First-principles data

With vdW-DF3-opt1, we obtain for Mo$_\text{In}$ in L12 Pt$_3$In (1 out of 8) (remark: doubtful: it includes the strain energy of another functional's geometry) a substitution energy of -0.2 eV.
With rVV10, we obtain for I$_\text{Se}$ (site 2 of 4) in 4Hc-tantalum(IV) selenide (1 out of 24) a substitution energy of 0.0 eV.
With rVV10, we obtain for Pb$_\text{As}$ (4-fold site) in La$_2$Rh$_4$NiAs$_3$ (C222, #21) (1 out of 9) (remark: doubtful: it includes the strain energy of another functional's geometry) a substitution energy of 1.7 eV.
With N12, we obtain for Ga$_\text{Co}$ in Co$_2$ZrSi$_2$ (I4/mmm, #139) (1 out of 10) a substitution energy of 1.5 eV.
With BEEF-vdW, we obtain for S substituting for O (4-fold site) in Mg2BiVO6 (Cmcm) (1 in 24) (remark: doubtful: it includes the strain energy of another functional's geometry) a substitution energy of 3.1 eV.
Calculations on Sr substituting for K (site 2 of 2) in K2LaYO4 (P2/m) (1 in 8) with r2SCAN+SOC yield a substitution energy of 0.0 eV.
With r2SCAN meta-GGA, we obtain for Pb$_\text{Ag}$ in Ag$_2$HgSnSe$_2$Te$_2$ (C2, #5) (1 out of 8) a substitution energy of 0.1 eV.
With HSE06 hybrid DFT, we obtain for Mn$_\text{Ti}$ in Ti$_2$Rh (I4/mmm, #139) (1 out of 18) a substitution energy of 0.9 eV.
With HSE06 hybrid DFT, we obtain for As$_\text{Te}$ (site 2 of 2) in Ge$_7$S$_2$Se$_3$Te$_2$ (Cm, #8) (1 out of 6) a substitution energy of 0.5 eV.
With r2SCAN meta-GGA, we obtain for Mn$_\text{Rh}$ in B2 RhIn (1 out of 16) a substitution energy of 2.2 eV.
With PET-OMat-S (machine-learned potential), we obtain for Mn substituting for Co in Ca2CoC2N2 (C2/c) (1 in 4) a substitution energy of -0.4 eV.
With DFT (PBEsol), we obtain for Lu$_\text{La}$ in LaGa$_2$Al$_2$ (I4/mmm, #139) (1 out of 9) a substitution energy of 1.2 eV.
Calculations on Bi$_\text{Sn}$ in Ag$_2$CuSnS$_4$ (I$\bar{4}$, #82) (1 out of 4) with r2SCAN meta-GGA yield a substitution energy of 1.1 eV.
Calculations on Zn$_\text{In}$ in Sc$_2$InC (R$\bar{3}$m, #166) (1 out of 7) with DFT (PBEsol) yield a substitution energy of 0.8 eV.
Calculations on Zn$_\text{Hg}$ in Ag$_2$HgSiS$_4$ (Pmn2$_1$, #31) (1 out of 4) with r2SCAN meta-GGA yield a substitution energy of -1.4 eV.
Calculations on Pb$_\text{Ga}$ (next to 4 N) in Ga$_3$Al$_2$N$_4$P (Cm, #8) (1 out of 9) with DFT-LDA (remark: doubtful: it includes the strain energy of another functional's geometry) yield a substitution energy of 3.5 eV.